We ran r2SCAN on an O atom (bonded to 1 In and 3 Ga; 3.25 Å from the defect) at interstitial H (charge +1; as a hydroxyl; nearest metals Ga at 2.3 Å, In at 2.5 Å, In at 2.5 Å, Ga at 2.7 Å and Ga at 2.9 Å) in amorphous In-Ga oxide (In:Ga = 1:2) (remark: such values missed their lab check; a learned potential made the glass) and found that its quadrupole coupling C_Q of ¹⁷O is 2.41 MHz and its field-gradient asymmetry η is 0.79.
We ran a mean-field microkinetic model on rev-vdW-DF2 (worse than guessing on published processes) on thermal ALD of RuAl on Al-terminated RuAl(100) using RuF5 and then Al(CH3)3 (doses: 10 Pa for 2 s then 100 Pa for 10 s, with 5 s purges) (remark: this model missed its lab check; saturation is unsure, as dense layers rebuild the surface; no growth of RuAl, with solid C favoured; that may be false, as this functional puts deposition too far uphill) and found that its net Al growth per cycle (200 °C) is 0.00 atoms/nm² and its net Ru growth per cycle (200 °C) is 0.00 atoms/nm².
We ran PBEsol ΔSCF on r2SCAN+rVV10 geometries on a C atom (in CHO2; bonded to H and 2 O) of reacted HCOOH (split into CHO2 (on Al) and H (on O)) on am-Al2O3 with a surface OH concentration of 7.2 per nm² (coverage 0.90 × 10¹⁴ cm⁻²) (remark: not checked against measurements; one small patch, and a learned potential made the glass; the surface is metastable, as it has a lower form; other products may be lower; less sure, as electrons probably drifted into a level that the hole pulls down) and found that its core-level C 1s binding-energy shift (relative to C bonded to H and 2 O in gaseous HCOOH) is -1.61 eV.
We ran ωB97M-V//ωB97X-D3(BJ) on the capture of a free electron by vapor-phase Ni(CO)(PH3) with dissociation to Ni(PH3)⁻ + CO (remark: not checked against measurements; unsure, as CCSD(T) disagrees; the double hybrid and the other functionals disagree) and found that its thermochemical threshold energy at 0 K is 1.56 eV.
When the EI fragmentation IrCl3(OH) + e⁻ → [OH]⁺ + IrCl3 + 2e⁻ (gas phase) is calculated with CCSD(T)//ωB97X-D3(BJ) (remark: not checked against measurements), the thermochemical threshold energy at 0 K is 15.41 eV.
When vacancy-mediated vanadium diffusion on the gold sublattice in Au (path: the lowest for long-range travel) is calculated with PBEsol (remark: this method missed its lab check), the lowest principal value of the saddle's elastic dipole less the ground state's orientation average (positive if it expands the crystal) is 1.5 eV, the middle principal value of the saddle's elastic dipole less the ground state's orientation average (positive if it expands the crystal) is 1.9 eV and the highest principal value of the saddle's elastic dipole less the ground state's orientation average (positive if it expands the crystal) is 7.6 eV.
We ran HSE06 on interstitial C next to interstitial C in 4H-SiC in P63mc (4H polytype, charge +1, spin 1/2, about Cs symmetry, nucleus: Si with 5 C at 1.78 to 2.06 Å and 2 Si at 2.64 Å, 1.78 Å from the atom with the most spin) (remark: the isotropic part lacks core polarization) and found that its isotropic ²⁹Si hyperfine coupling a is -55.9 MHz and its axial ²⁹Si hyperfine coupling b (A∥ = a + 2b) is -14.9 MHz.
When rutile-phase TiO2 containing 2 Dy in place of Ti and 1 vacant O site per 12 formula units (stress-free P1 phase, most stable arrangement tested, ideal rutile frame with a ≤ b, single-domain state at fixed strain and 0 K) is calculated with PBEsol (remark: the same calculation in r2SCAN+rVV10 missed its lab check; the rutile cell is partly reconstructed; the rutile cell can't hold a distortion that may lower it; the cell is polar, so this may be a frozen ferroelectric's response; undoped rutile TiO2 comes out much too soft), the permittivity between fields of ±1 MV/cm (along c) is 58.7, the polarization induced by 1 MV/cm (along c, in the stiffer sense) is 4.28 μC/cm², the energy density stored at 1 MV/cm (along c, in the stiffer sense) is 2.08 J/cm³, the polarization induced by 1 MV/cm (along c, in the softer sense) is 5.94 μC/cm² and the energy density stored at 1 MV/cm (along c, in the softer sense) is 3.28 J/cm³.
We ran RPBE//r2SCAN+rVV10 on the removal of one surface atom as SiF4(g) on α-quartz SiO2(0001) with an initial geminal silanol density of 9.7 OH nm⁻², following HF adsorption at 5.6 nm⁻² (periodic surface cell, 1.44 nm² in area) (remark: not checked against measurements; an upper bound) and found that its removal energy (at the easiest site found, with any ligands taken from the surface) is 1.72 eV.
We ran r2SCAN+rVV10 on SiH2(NEt2)2 adsorbed on bare Cu(111) (undissociated, 0.67 molecules/nm²) and found that its shortest bond from adsorbate Si to surface Cu is 2.34 Å, its shortest bond from adsorbate N to surface Cu is 2.24 Å, its shortest bond from adsorbate H to surface Cu is 1.64 Å, its largest change in Si-H bond length on adsorption is 0.142 Å, its largest change in Si-N bond length on adsorption is 0.079 Å and its largest change in C-N bond length on adsorption is 0.032 Å.
We ran rev-vdW-DF2 on Pt substituting for one Pd atom at a depth of 4.5 Å in Pd(111) and found that its height of Pt above the clean surface's top atoms is -4.50 Å, its displacement of Pt from the lattice site is 0.01 Å, its distance from Pt to the nearest Pd is 2.75 Å, its Bader charge of Pt is -0.15 e and its largest displacement of a host atom is 0.02 Å.
When MoO2Cl2 adsorbed on Mo(110) with an Cl precoverage of 5.3 nm⁻² (slab area 1.12 × 10⁻¹⁴ cm² per cell) is calculated with RPBE//rev-vdW-DF2 (remark: the same calculation in rev-vdW-DF2 missed its lab check on clean surfaces; the layer rearranges into a higher form than its reference, and a lower one may exist; an adsorbed state may be short-lived; it may split as it lands), the adsorption energy (negative if bound) is -1.36 eV and the change in adsorption energy from the clean surface (positive if weaker) is 1.52 eV.
We ran HISS on an N dangling bond (backed by three Ga) with added H near the interface of Al2SiO5 on GaN(0001) (depth 1.3 Å in the GaN, N-polar (000-1) face against Al2SiO5, interface 2) (remark: one site in one model; a lower structure may be missing; not checked against measurements) and found that its binding energy (positive if bound) relative to a free H atom (charge 0 before and after) is 4.88 eV, its binding energy (positive if bound) relative to a free H atom (Fermi level at the VBM of GaN) is 4.88 eV, its binding energy (positive if bound) relative to a free H atom (Fermi level at mid-gap of GaN) is 4.63 eV and its binding energy (positive if bound) relative to a free H atom (Fermi level at the CBM of GaN) is 2.61 eV.
When one Cl atom replacing one O atom in a-Ga2O3 (O site originally coordinated by three Ga at 1.81, 1.89 and 1.90 Å, Fermi level at the CBM, relative to ½Cl2 and ½O2) is calculated with r2SCAN (remark: a learned potential made the glass; not checked against measurements; one site in one model), the formation energy (charge +1) is 3.10 eV.
When a surface F atom (bonded to 2 Hf; 0.6 Å below the surface's top heavy atom; one of 4 alike) of fluorinated monoclinic HfO2(001) with 7.6 × 10¹⁴ bridging F atoms/cm² is calculated with r2SCAN ΔSCF on r2SCAN+rVV10 geometries (remark: its lab check passed, but had no case like this; one of several forms of this termination; the surface is metastable, as it has a lower form), the core-level F 1s binding energy (from the vacuum level, calibrated to one measured line) is 691.46 eV.
We ran r2SCAN on wurtzite Al0.83Sc0.17N with Ga on 8.33% of the cation sites (stress-free, one quasi-random Al36Sc8Ga4N48 cell) and found that its lattice constant a is 3.188 Å and its lattice constant c is 5.032 Å.
We ran optB88-vdW//r2SCAN+rVV10 on a full inhibitor layer of benzotriazole (bound by benzotriazole → C6H5N3*) on bare W(110) (1.48 nm² cell, 2.0 molecules per nm²) (remark: r2SCAN+rVV10 missed its lab check on layers' densities and losses; sensitive to the site) and found that its mean reaction energy per molecule is -5.03 eV and its reaction energy of putting back the most weakly held molecule is -4.43 eV.
We ran PBEsol on the Σ11 (332)[1-10] symmetric tilt grain boundary in diamond-cubic C (remark: from thin grains and few k-points, so it can be tenths of an eV off) and found that its highest occupied level relative to the bulk valence band maximum is -0.21 eV and its lowest empty level relative to the bulk conduction band minimum is -0.16 eV.
When the gas-phase protolysis WH2Cp2 + HCl → WH2CpCl + CpH is calculated with transition-state theory with Eckart tunneling on ωB97M-V//ωB97X-D3(BJ) (remark: this method missed its lab check on rates; a far lower saddle may exist), the log10 of the rate constant in cm³ molecule⁻¹ s⁻¹ (100 °C, high-pressure limit) is -29.2, the log10 of the rate constant in cm³ molecule⁻¹ s⁻¹ (200 °C, high-pressure limit) is -25.8, the log10 of the rate constant in cm³ molecule⁻¹ s⁻¹ (300 °C, high-pressure limit) is -23.6 and the log10 of the rate constant in cm³ molecule⁻¹ s⁻¹ (400 °C, high-pressure limit) is -22.0.
We ran r2SCAN on an In atom (with a share of the trapped electrons; neighbours O at 2.10, 2.14, 2.19, 2.21 and 2.32 Å; nearest metal In at 3.00 Å; 2.23 Å from the defect) at an O vacancy (charge 0; the missing O was bonded to 3 In; nearest metals In at 1.8 Å, In at 2.2 Å, In at 2.3 Å, In at 2.8 Å and Ga at 3.8 Å) in amorphous In-Ga oxide (In:Ga = 3:1) (remark: a learned potential made the glass) and found that its gain of s electrons in the atom's sphere (relative to the same atom without the defect) is 0.05.
We ran r2SCAN-D4/SMD//B3LYP-D4 on the aqueous cleavage of the Si-Si bond of SiH2(OH)-SiH2BH3⁻ (a cluster model of boron-doped silicon) by HF (3 further explicit waters, etchant at 1 mol/L, associative path) (remark: this method missed its lab check) and found that its Gibbs energy of the reactant complex relative to the separated reactants (25 °C) is 14.9 kJ/mol, its Gibbs energy of the intermediate relative to the separated reactants (adduct, 25 °C) is 65.6 kJ/mol, its Gibbs energy of the second transition state relative to the separated reactants (Si-Si breaks and H transfer, 25 °C) is 120.5 kJ/mol and its Gibbs energy of the product complex relative to the separated reactants (25 °C) is -90.3 kJ/mol.
We ran ωB97M-V//ωB97X-D3(BJ) on the gas-phase dissociative ionization e⁻ + ZnEt(NCO) → ZnEt + NCO⁺ + 2 e⁻ (remark: not checked against measurements) and found that its thermochemical threshold energy at 0 K is 16.22 eV.
When the gas-phase dissociative ionization e⁻ + La(vinyl)Cl2 → LaCl2⁺ + C2H3 + 2 e⁻ is calculated with PBE0-D3(BJ)//ωB97X-D3(BJ) (remark: not checked against measurements), the thermochemical threshold energy at 0 K is 9.26 eV.
When a C atom (in C2H5; bonded to 2 H and C, and to Ru of the surface) of reacted GaEt3 (split into C4H10Ga (on Ru) and C2H5 (on Ru)) on Ru(0001) slab with an ordered (2×2) overlayer of O adatoms in threefold hcp positions (¼ monolayer) (coverage 0.99 × 10¹⁴ cm⁻²) is calculated with PBEsol ΔSCF on r2SCAN+rVV10 geometries (remark: its lab check passed, but had no case like this; other products may be lower), the core-level C 1s binding energy (from the Fermi level, calibrated to one measured line) is 282.89 eV.
When Al(NMe2)3 adsorbed on bare Ge(100), with buckled dimers (p(2×2)) (coverage 0.78 per nm², intact) is calculated with ωB97M-V//r2SCAN+rVV10 (remark: the same calculation in r2SCAN+rVV10 missed its lab check; counts from the monomer, though the vapour can be largely dimers), the adsorption energy (negative if bound) is -2.93 eV.
We ran r2SCAN on the H_i–V_Be center in wurtzite BeO (most favourable atomic arrangement for each defect charge) (remark: not checked against measurements) and found that its transition level above valence band (0/-1) is 0.98 eV, its pressure coefficient of the transition level's height above the valence band (0/-1) is 3 meV/GPa and its pressure coefficient of the transition level's depth below the conduction band (0/-1) is 46 meV/GPa.
We ran rev-vdW-DF2 on the reaction Ni(CH2CHCH2)(Cp)* → Ni(cyclo[CCHCHCHCH])(CH2CHCH2)* + H* on Ni-terminated δ-Ni2Si(100) (axes b < a < c) (remark: this method puts whole depositions too far uphill) and found that its reaction energy (each species adsorbed separately) is 0.17 eV.
When ruthenium diffusion by exchange with a vacancy in cubic Rh in Fm-3m, No. 225 (substituting for Rh, as a complex with a vacant Rh site) is calculated with RPBE on r2SCAN geometries (remark: the same calculation in r2SCAN missed its lab check on differences between solutes), the activation energy of diffusion with equilibrium vacancies is 3.76 eV and the activation energy of diffusion at a fixed vacancy concentration is 2.00 eV.
We ran PBEsol on rescaled r2SCAN geometries on a freestanding [111]-oriented nanowire, 1.58 nm in diameter, of cubic Al in Fm-3m, No. 225 (85-atom repeat unit) (remark: not checked against measurements) and found that its excess energy over the bulk crystal (0 K) is 0.303 eV/atom and its excess energy per nominal surface area (0 K) is 1.19 J/m².
We ran RPBE//rev-vdW-DF2 on the formation of MoO2(NH)Br* and HBr* from MoO2(HBr)(NH)Br* on the Mo/N-terminated (001) facet of β-phase Mo2N (remark: this method puts whole depositions too far uphill; the program warned about an electronic state) and found that its reaction energy (each species adsorbed separately) is -0.10 eV.
We ran HSE06+rVV10 on r2SCAN+rVV10 geometries on lone yttrium adatom on suspended monolayer 1H-MoS2 with one oxygen dopant replacing an S atom of the upper face (at its adsorption site for approach from above, sheet supercell of 81 atoms) and found that its highest filled level relative to the vacuum (on the atom's side) is -4.29 eV and its lowest empty level relative to the vacuum (on the atom's side) is -3.58 eV.
When the initial uptake of tetrakis(tert-butoxo)hafnium after the inhibitor bis(dimethylamino)dimethylsilane (100 Pa; a full layer wherever it stays) on clean Cu(111) vs. amorphous SiO2 with 4.1 OH/nm² (under 10 Pa of precursor) is calculated with transition-state theory on rev-vdW-DF2//r2SCAN+rVV10 (no better than guessing on published processes) (remark: this method missed its lab check on sticking probabilities; first steps on ideal surfaces, not a film's selectivity; one patch of a glass that a learned potential made; the limits are for a further step that takes 1 s or no time; the slab has a lower form; this approach missed its lab check on selectivity; uptake on SiO2 may be too high), the lower limit of log10 of the uptake rate on Cu(111) over that on SiO2 (250 °C) is 12.4 and the upper limit of log10 of the uptake rate on Cu(111) over that on SiO2 (250 °C) is 15.4.